MeOH adsorbed on α-cristobalite SiO2(101) with 4.9 single silanols per nm², associative (non-dissociative) adsorption at 0.61 nm⁻²; r2SCAN+rVV10; energy cost of deforming the surface to its adsorbed geometry: 0.25 eV; E_def(adsorbate): 0.01 eV; interaction term of the adsorption energy, with adsorbate and surface in their deformed geometries: -1.08 eV; non-local van der Waals contribution to the adsorption energy: -0.11 eV; ΔZPVE upon adsorption: 0.07 eV; harmonic wavenumber of the highest-frequency adsorbate mode: 3486 cm⁻¹
AlCl3 adsorbed on graphite(0001), coverage 0.77 per nm², intact; r2SCAN+rVV10; energy cost of deforming the surface to its adsorbed geometry: 0.02 eV; E_def(adsorbate): 0.11 eV; interaction term of the adsorption energy, with adsorbate and surface in their deformed geometries: -0.70 eV; non-local van der Waals contribution to the adsorption energy: -0.36 eV; ΔZPVE upon adsorption: 0.01 eV; harmonic wavenumber of the highest-frequency adsorbate mode: 598 cm⁻¹
OH adsorbed on amorphous HfO2 with 6.7 F per nm², coverage 0.84 per nm², intact; r2SCAN+rVV10 (remark: one small patch, and a learned potential made the glass; the surface is metastable, as it has a lower form; a bond of the surface opens); energy cost of deforming the surface to its adsorbed geometry: 3.48 eV; E_def(adsorbate): 0.00 eV; interaction term of the adsorption energy, with adsorbate and surface in their deformed geometries: -5.30 eV; non-local van der Waals contribution to the adsorption energy: -0.09 eV; ΔZPVE upon adsorption: 0.14 eV; harmonic wavenumber of the highest-frequency adsorbate mode: 3830 cm⁻¹
MeSO3H adsorbed on bare W(110), associative (non-dissociative) adsorption at 0.88 nm⁻²; r2SCAN+rVV10 (remark: at best metastable, as a reacted form is lower in r2SCAN+rVV10); energy cost of deforming the surface to its adsorbed geometry: 0.15 eV; E_def(adsorbate): 0.29 eV; interaction term of the adsorption energy, with adsorbate and surface in their deformed geometries: -1.64 eV; non-local van der Waals contribution to the adsorption energy: -0.37 eV
N2O on the unhydroxylated clean wz-ZnO(10-10) surface, associative (non-dissociative) adsorption at 0.75 nm⁻²; r2SCAN+rVV10; energy cost of deforming the surface to its adsorbed geometry: 0.07 eV; E_def(adsorbate): 0.01 eV; interaction term of the adsorption energy, with adsorbate and surface in their deformed geometries: -0.62 eV; non-local van der Waals contribution to the adsorption energy: -0.15 eV; ΔZPVE upon adsorption: 0.03 eV; harmonic wavenumber of the highest-frequency adsorbate mode: 2373 cm⁻¹
WCl5/(2×1)-O/Mo(110) with half a monolayer of threefold-site O, associative (non-dissociative) adsorption at 0.89 nm⁻²; r2SCAN+rVV10 (remark: partly dissociated, with a bond stretched by over 18%; at best metastable, as a reacted form is lower in r2SCAN+rVV10); energy cost of deforming the surface to its adsorbed geometry: 0.52 eV; E_def(adsorbate): 2.50 eV; interaction term of the adsorption energy, with adsorbate and surface in their deformed geometries: -5.56 eV; non-local van der Waals contribution to the adsorption energy: -0.80 eV; ΔZPVE upon adsorption: 0.01 eV; harmonic wavenumber of the highest-frequency adsorbate mode: 394 cm⁻¹
ethanethiol on the bare GaAs(110) surface, associative (non-dissociative) adsorption at 0.74 nm⁻²; r2SCAN+rVV10; energy cost of deforming the surface to its adsorbed geometry: 0.17 eV; E_def(adsorbate): 0.04 eV; interaction term of the adsorption energy, with adsorbate and surface in their deformed geometries: -1.26 eV; non-local van der Waals contribution to the adsorption energy: -0.26 eV
WF6 on p(2×2)-O/Ru(0001), 0.25 ML O in hcp hollows, associative (non-dissociative) adsorption at 0.99 nm⁻²; r2SCAN+rVV10 (remark: partly dissociated, with a bond stretched by over 18%; a bond of the surface opens); energy cost of deforming the surface to its adsorbed geometry: 2.54 eV; E_def(adsorbate): 5.11 eV; interaction term of the adsorption energy, with adsorbate and surface in their deformed geometries: -8.58 eV; non-local van der Waals contribution to the adsorption energy: -0.44 eV